First-principles data

[DFT-r2SCAN] titanium dioxide (TiO2) (space group #141), anatase structure, in tension along [001], other stresses relaxed: small-strain Young's modulus = 122 GPa
[DFT-HSE06] beta-gallium oxide (space group #12), Ca-Li pair (Ca(Ga)–Li(Ga)), charge 0, spin 1/2, on the Ga site with 4 O at a mean 1.84 Å and the Ga site with 6 O at a mean 2.00 Å, about C1 symmetry, nucleus: Ca with 6 O at 2.15 to 2.44 Å, part of the defect, 2.43 Å from the atom with the most spin: ⁴³Ca nuclear quadrupole coupling constant = -5.46 MHz, quadrupole asymmetry parameter = 0.42, net spin within the atom's Voronoi cell = 0.001 electrons